With DFT-PBEsol, we obtain for Mn-substituted polar orthorhombic ZrO2 with Mn on 6.25% of cation sites and 3.12% of the O sites vacant to compensate it (stress-free, single Zr30Mn2O62 special quasirandom structure, collective polarization reversal through the nonpolar tetragonal intermediate) (remark: not checked against measurements) an E_reversed − E_initial (dopants fixed in place) of 16.6 meV per formula unit and a spontaneous polarization P_s (half the switched charge along c) of 45.9 μC/cm².

With CCSD(T)//PBE0-D3(BJ), we obtain for the gas-phase reaction TiHI3 → TiI2 + HI (remark: not checked against measurements) a heat of reaction at 298 K (ΔH, negative if exothermic) of 217.6 kJ/mol.

With ωB97M-V without VV10//ωB97X-D3(BJ), we obtain for gaseous Ga(NHMe)3 (name: tris(methylamido)gallium) a dipole moment of 0.53 D.

Calculations on the gas-phase dissociation AsH2Me → AsHMe + H with CCSD(T)//ωB97X-D3(BJ) (remark: not checked against measurements) yield a 0 K bond dissociation energy of 3.09 eV.